r2SCAN + SOC run on ZnTe in P6₄22 finished: spin splitting of the valence band = 120 meV, coefficient α of the SOC-induced valence-band spin splitting = 0.47 eV Å, energy separation of the spin-split conduction bands = 0.00 meV
r2SCAN+rVV10 shifted to the HSE06 gap run on C17H16OS in P-1 finished: long-wavelength refractive index = 1.78, clamped-ion dielectric permittivity ε(∞) = 3.16, index of refraction n for 589 nm light = 1.82, long-wavelength birefringence = 0.162, Δn(589 nm) = 0.178, νd = 28
DFT (r2SCAN) run on Zr₆C₂O in Pnnm finished: N_4d(EF) of Zr in states/(eV·Zr atom) = 0.82, N_2p(EF) of C in states/(eV·C atom) = 0.18, N_2p(EF) of O in states/(eV·O atom) = 0.080
DFT (r2SCAN) run on V₅RhIr₄ in P4/mmm finished: V–Ir nearest-neighbor distance = 2.63 Å, V–Rh nearest-neighbor distance = 2.66 Å